{"formula": "amorphous In-Ga-Zn-O (In:Ga:Zn = 1:1:2)", "case": "O atom (bonded to 2 In and 1 Ga; 3.74 Å from the defect) at interstitial H (charge -1; as H on metal; nearest metals Zn at 1.7 Å, Zn at 1.8 Å, Ga at 2.2 Å, Zn at 2.9 Å and Zn at 3.1 Å)", "xc": "r²SCAN", "remark": "such values missed their lab check; a learned potential made the glass; usually not the lowest form at this charge; includes a lasting rearrangement of the glass", "quadrupole coupling C_Q of ¹⁷O [MHz]": 4.38, "field-gradient asymmetry η": 0.69}
{"formula": "two-atom system of uncharged Mg and Si in free space", "case": "lowest electronic state found", "xc": "scalar-relativistic r2SCAN", "energy of the next electron configuration found above the lowest (0.4 Å apart) [eV]": 0.59, "energy of the next electron configuration found above the lowest (0.45 Å apart) [eV]": 0.53, "energy of the next electron configuration found above the lowest (0.5 Å apart) [eV]": 0.84, "energy of the next electron configuration found above the lowest (0.6 Å apart) [eV]": 0.85, "energy of the next electron configuration found above the lowest (0.7 Å apart) [eV]": 0.02, "energy of the next electron configuration found above the lowest (0.8 Å apart) [eV]": 0.31}
{"formula": "bare Ru(0001)", "case": "I atom (in I3Ti; bonded to Ti, and to 3 Ru of the surface; one of 3 alike) of reacted TiI4 (split into I3Ti (on Ru) and I (on Ru)), coverage 0.99 per nm²", "xc": "r2SCAN ΔSCF on r2SCAN+rVV10 geometries", "remark": "not checked against measurements; other products may be lower", "core-level I 3d5/2 binding-energy shift (relative to I bonded to Ti in gaseous titanium tetraiodide, after adding the adsorbate-free surface's work function) [eV]": -0.80, "initial-state part of the I 3d5/2 shift (relative to I bonded to Ti in gaseous titanium tetraiodide, after adding the adsorbate-free surface's work function) [eV]": 1.58, "final-state (screening) part of the I 3d5/2 shift (relative to I bonded to Ti in gaseous titanium tetraiodide, after adding the adsorbate-free surface's work function) [eV]": -2.38}
{"formula": "low-density a-InGaZnO₄ (ρ = 5.24 g/cm³)", "case": "Zn atom (bonded to 4 O; to 5 O without the defect; 4.00 Å from the defect) at an O vacancy holding one H (charge +1; as H on metal; the missing O was bonded to 2 In and 1 Ga; nearest metals In at 2.0 Å, Ga at 2.0 Å, In at 2.1 Å, Ga at 3.0 Å and In at 3.5 Å)", "xc": "r²SCAN", "remark": "not checked against measurements; a learned potential made the glass; without the cell's charged background, about 0.2 eV higher per unit of positive charge; with the core hole its sign may differ", "initial-state Zn 1s binding-energy shift (relative to its element's mean in the defect-free film) [eV]": 0.37, "initial-state Zn 1s binding-energy shift (relative to the same atom without the defect) [eV]": 0.36}
{"formula": "the reactant complex of the gas-phase protolysis CuCl + CH3OH → Cu(CH3O) + HCl", "case": "singlet", "xc": "r2SCAN-D4//ωB97X-D3(BJ)", "remark": "not checked against measurements", "enthalpy at 298 K relative to the separated reactants [kJ/mol]": -133.9}
{"formula": "aqueous oxidation of the Si-Si bond of SiH-Si across the dimer of a nine-atom cage cut from Si(100) and capped with H (a cluster model of silicon) by peracetic acid", "case": "3 further explicit waters, etchant at 1 mol/L, one-step oxidation", "xc": "ωB97M-V/SMD//B3LYP-D4", "remark": "this method missed its lab check", "Gibbs energy barrier at 25 °C (largest rise from the reactants or any minimum reached first) [kJ/mol]": 111.1, "log10 of the Eyring rate per bond in s⁻¹ (25 °C, 1 mol/L of etchant)": -6.7, "log10 of the second-order Eyring rate constant per bond in L mol⁻¹ s⁻¹ (25 °C, dilute limit)": -6.7}
{"formula": "rutile (TiO₂)", "case": "Al–vacancy defect pair (AlTi–VO), charge 0, spin 1/2, about C1 symmetry, nucleus: Ti with 6 O at 1.99 to 2.08 Å, with the most spin", "xc": "r2SCAN on HSE06 geometries", "remark": "hardly checked against measurements for such a metal; much of the isotropic part may be the PAW potential's error; the orbital term is left out, and may be large; in a test radical the isotropic part was over 25% off the all-electron value", "isotropic ⁴⁷Ti hyperfine coupling a [MHz]": 10.7}
{"formula": "free-standing graphene with a six-atom hole (one ring) whose 6 rim atoms are replaced by N", "case": "in a periodic sheet of 66 atoms", "xc": "r2SCAN+rVV10", "net spin moment [μB]": 0.00, "radius of the widest straight channel through the sheet (to the nuclei) [Å]": 2.84, "out-of-plane buckling [Å]": 0.00, "largest displacement of an atom as the defect relaxes [Å]": 0.07}
{"formula": "half-monolayer (2×1) phase of O in triply coordinated sites on Mo(110)", "case": "O atom (bonded to C, and to 2 Mo of the surface) of intact adsorbed acetic acid, coverage 0.89 per nm²", "xc": "RPBE ΔSCF on r2SCAN+rVV10 geometries", "core-level O 1s binding energy (from the Fermi level, calibrated to one measured line) [eV]": 532.81}
{"formula": "the gas-phase reaction WCl4 → WCl3 + Cl", "xc": "a collision-limit estimate on ωB97M(2)//PBE0-D3(BJ)", "remark": "not checked against measurements", "log10 of an upper bound on the high-pressure rate constant in s⁻¹ (200 °C)": -23.6, "log10 of an upper bound on the high-pressure rate constant in s⁻¹ (300 °C)": -16.5, "log10 of an upper bound on the high-pressure rate constant in s⁻¹ (400 °C)": -11.5}
{"formula": "two-atom system of uncharged Ar and Kr in free space", "case": "lowest electronic state found, head-on collision, by centre-of-mass energy", "xc": "scalar-relativistic ωB97M-V", "remark": "the same calculation in r2SCAN missed its lab check on noble gases' repulsion below 80 eV", "distance of closest approach (at 1 eV) [Å]": 2.548, "distance of closest approach (at 3 eV) [Å]": 2.229, "distance of closest approach (at 10 eV) [Å]": 1.848, "distance of closest approach (at 30 eV) [Å]": 1.470, "distance of closest approach (at 100 eV) [Å]": 1.085, "distance of closest approach (at 300 eV) [Å]": 0.796}
{"formula": "Ta", "sg": "#229", "case": "Li solute atom at an Ta lattice site, coherent TB on (112),, after sliding sideways from the ideal structure", "xc": "r²SCAN", "remark": "not checked against measurements; the reference site may not be converged", "segregation energy (on the site nearest the fault plane, negative if bound) [eV]": -0.066, "segregation energy (on the lowest site near the fault, negative if bound) [eV]": -0.184}
{"formula": "N_O in amorphous In-Ga-Zn-O (In:Ga:Zn = 4:1:1)", "case": "at an O site originally bonded to Ga at 1.98 Å, In at 2.11 Å, In at 2.23 Å, In at 2.43 Å", "xc": "r²SCAN", "remark": "a learned potential made the glass; not checked against measurements, and a related check on crystals missed; one site in one model", "reaction energy of filling the O vacancy (negative if favourable) (from ½N2, charge +2 when empty and -1 when filled, Fermi level at the conduction band minimum) [eV]": 1.70}
{"formula": "amorphous Ta2O5 with 4.7 OH per nm²", "case": "tricarbonyl(trimethylenemethane)ruthenium adsorbed on a full inhibitor layer of ethanol (bound by EtOH + OH* → C2H5O* + H2O; 4.7 per nm²), 1.27 nm² cell", "xc": "transition-state theory on ωB97M-V//r2SCAN+rVV10", "remark": "not checked against measurements; one patch of a glass that a learned potential made; the slab has a lower form; with estimated vibrations", "log10 of the rate constant of molecular desorption in s⁻¹ (150 °C)": 12.0}
{"formula": "bare Cu(111)", "case": "tetrakis(tert-butoxo)hafnium adsorbed on a full inhibitor layer of butylphosphonic acid (bound by BuPO3H2 → PC4H10O3* + ½ H2; 5.4 per nm²), less one molecule per cell,, 1.48 nm² cell", "xc": "transition-state theory on r2SCAN+rVV10", "remark": "not checked against measurements; the reference layer relaxed to a lower form; with estimated vibrations", "log10 of the rate constant of molecular desorption in s⁻¹ (150 °C)": 12.9}
{"formula": "wurtzite GaN with Sc on 66.7% of the cation sites", "case": "stress-free, one quasi-random Sc32Ga16N48 cell, uniform polarization reversal through the layered hexagonal structure", "xc": "r2SCAN+rVV10", "volume per cation site (at the transition state) [Å³]": 24.99, "c/a ratio (at the transition state)": 1.255, "theoretical band gap (at the transition state) [eV]": 1.50}
{"formula": "NH(a) → H(a) + N(a) on the Ir(111) surface with a preadsorbed NH layer of areal density 5.8 nm⁻²", "case": "1.03 nm² cell", "xc": "r2SCAN+rVV10//rev-vdW-DF2", "remark": "the same calculation in rev-vdW-DF2 missed its lab check on clean surfaces' barriers; the layer rearranges into a higher form than its reference, and a lower one may exist", "activation barrier from the adsorbed reactant [eV]": 0.98, "reverse activation barrier from the separately adsorbed products [eV]": 1.02, "energy of the transition state less that on the clean surface, both relative to the gas [eV]": 0.64}
{"formula": "gas-phase reaction RuCp2 + SiH(NH2)3 → RuHCp + Si(NH2)3(cyclo[CHCHCHCHCH])", "case": "second reactant: a molecular model of a hydride on nitride; surface modeled: silicon nitride", "xc": "transition-state theory with Eckart tunneling on r2SCAN-D4//ωB97X-D3(BJ)", "remark": "not checked against measurements; in ωB97M-V at 300 °C it's limited by the products' separation, so only an upper bound; another of the model's groups binds in the highest saddle, which may lie too low", "log10 of the rate constant in cm³ molecule⁻¹ s⁻¹ (100 °C, high-pressure limit)": -54.0, "log10 of the rate constant in cm³ molecule⁻¹ s⁻¹ (200 °C, high-pressure limit)": -44.0, "log10 of the rate constant in cm³ molecule⁻¹ s⁻¹ (300 °C, high-pressure limit)": -37.4, "log10 of the rate constant in cm³ molecule⁻¹ s⁻¹ (400 °C, high-pressure limit)": -32.8}
{"formula": "Cd3 Y1", "sg": "#225", "case": "r2SCAN structure", "xc": "LAK", "mean Fermi velocity [×10⁵ m/s]": 9.15}
{"formula": "monoclinic HfO₂", "sg": "#14", "case": "Co substitutional on Hf (CoHf), charge 0, spin 5/2, about C1 symmetry, nucleus: Co with 6 O at 1.85 to 2.14 Å, part of the defect and with the most spin", "xc": "DD-PBE0 on HSE06 geometries", "remark": "not checked against measurements; a lower, rearranged state exists", "quadrupole coupling eQVzz/h of ⁵⁹Co [MHz]": 163}
{"formula": "missing oxygen atom in amorphous In-Zn oxide with an In-to-Zn atomic ratio of 5:1", "case": "174-atom sample no. 2", "xc": "DD-PBE0", "remark": "a learned potential made the glass; not checked against measurements", "transition level below conduction band (+2/0, between each charge's most stable site) [eV]": -0.13}
{"formula": "unmodified silver (111)", "case": "ordered monolayer of the thiol C8H18S (R-SH → RS* + ½ H2, R = octyl), 4.63 molecules per nm², 1 per cell", "xc": "r2SCAN+rVV10 on rev-vdW-DF2 geometries", "remark": "not checked against measurements; without the metal adatoms that real thiolates bind", "reaction energy per molecule (from the uncoated surface and the gas, negative if favourable) [eV]": -1.46}
{"formula": "non-crystalline In-Zn oxide of metal composition In:Zn = 1:3", "case": "81 O atoms, defect-free, quenched sample 4", "xc": "r2SCAN with semicore states", "remark": "such values missed their lab check; a learned potential made the glass", "mean size of the quadrupole coupling C_Q of ¹⁷O (over all) [MHz]": 2.37, "mean size of the quadrupole coupling C_Q of ¹⁷O (over the 6 bonded to 3 metals) [MHz]": 3.64, "mean size of the quadrupole coupling C_Q of ¹⁷O (over the 71 bonded to 4 metals) [MHz]": 2.29, "mean size of the quadrupole coupling C_Q of ¹⁷O (over the 4 bonded to 5 metals) [MHz]": 1.92}
{"formula": "gaseous GeFI3", "case": "name: fluorotriiodogermane", "xc": "CCSD(T)//ωB97X-D3(BJ)", "vertical ionization energy [eV]": 9.72}
{"formula": "gaseous MoI3", "case": "name: molybdenum triiodide", "xc": "B2GP-PLYP-D3(BJ)//ωB97X-D3(BJ)", "remark": "not checked against measurements", "adiabatic ionization energy [eV]": 7.92, "adiabatic electron affinity [eV]": 2.81}
{"formula": "aqueous cleavage of the Si-O bond of Si(OH)3-OH by HF with HCl", "case": "3 further explicit waters, etchant at 1 mol/L, its parts already together, associative path", "xc": "ωB97M-V/SMD//B3LYP-D4", "remark": "this method missed its lab check", "gas-phase electronic part of the Gibbs energy barrier at 25 °C [kJ/mol]": -59.1, "continuum solvation part of the Gibbs energy barrier at 25 °C [kJ/mol]": 42.5, "zero-point part of the Gibbs energy barrier at 25 °C [kJ/mol]": 18.1, "thermal enthalpy part of the Gibbs energy barrier at 25 °C [kJ/mol]": -2.6, "entropic (-TΔS) part of the Gibbs energy barrier at 25 °C [kJ/mol]": 56.9}
{"formula": "gas-phase silylation Mo(CH2CHCH2)Cp(CO)2 + SiH4 → Mo(CH2CHCH2)(SiH3)(CO)2 + CpH", "xc": "ωB97M-V//ωB97X-D3(BJ) (ωB97X-V for some structures)", "remark": "not checked against measurements", "reaction enthalpy at 298 K [kJ/mol]": 235.9, "Gibbs energy of reaction at 100 °C and 1 bar [kJ/mol]": 215.2, "Gibbs energy of reaction at 200 °C and 1 bar [kJ/mol]": 209.5, "Gibbs energy of reaction at 300 °C and 1 bar [kJ/mol]": 203.6, "Gibbs energy of reaction at 400 °C and 1 bar [kJ/mol]": 197.7}
{"formula": "monoclinic ZrO2", "sg": "P21/c", "case": "B on Zr's site, charge -1, B relaxed off the site, like an interstitial beside a vacancy, no free-carrier scattering, 1e20 defects/cm³, averaged over directions", "xc": "PBEsol (partly with r2SCAN force constants) + T-matrix and Boltzmann transport", "remark": "the same calculation in r2SCAN missed its lab check on dopants that give free carriers; the defect's scattering is probably a little low; the host's anharmonic force constants fit less well than usual", "lattice thermal conductivity at 300 K (with only the defect's force-constant change) [W/(m K)]": 8.02}
{"formula": "hydrogenated amorphous silicon carbonitride (SiCN:H) with 39% H (modelled as Si36N22C28H54)", "case": "reaction Si-CH3 + H2 → Si-H + CH4 of one molecule with one Si-CH3 bond, at one 1.87 Å bond picked as typical, with the attacked Si bonded to 1 H and 3 C, and the leaving C to 3 H and 1 Si at angles of 105°, 113° and 114° to the bond", "xc": "r2SCAN+rVV10", "remark": "the glass is a bond-switching model", "zero-point correction to the energy of the molecule beside the bond before it reacts (relative to the free gas and the empty glass) [eV]": 0.05, "zero-point correction to the reaction energy (from the free gas and the empty glass, with the by-product removed to the gas) [eV]": 0.17}
{"formula": "reaction Si3H8* + Cl* → SiH3SiH2SiH2* + HCl* on Mo/Si-terminated tetragonal MoSi2(110)", "xc": "r2SCAN+rVV10//rev-vdW-DF2", "remark": "the same calculation in rev-vdW-DF2 missed its lab check; an adsorbate has partly split", "activation barrier from the separately adsorbed reactants [eV]": 1.21}
{"formula": "bare Rh(111)", "case": "Hf atom (bonded to 4 N, and to 3 Rh of the surface) of intact adsorbed Hf(NMe2)4, coverage 1.01 per nm²", "xc": "RPBE ΔSCF on r2SCAN+rVV10 geometries", "remark": "its lab check passed, but had no case like this; its calibration, in a metal, may not carry over; less sure for a transition metal in a compound", "core-level Hf 4f7/2 binding energy (from the Fermi level, calibrated to one measured line) [eV]": 15.03}
{"formula": "first transition state in the aqueous cleavage of the Si-Si bond of Si(SiH3)F2-SiH3 (a cluster model of silicon) by HF", "case": "4 further explicit waters, etchant at 1 mol/L, associative path; at this point: Si-F forms and H transfer", "xc": "ωB97M-V/SMD//B3LYP-D4", "Si-Si Wiberg bond order (bond to the leaving group)": 0.94, "intrinsic atomic orbital charge on the central Si [e]": 1.15, "intrinsic atomic orbital charge on the leaving Si [e]": 0.37, "Si-F Wiberg bond order (forming bond)": 0.11}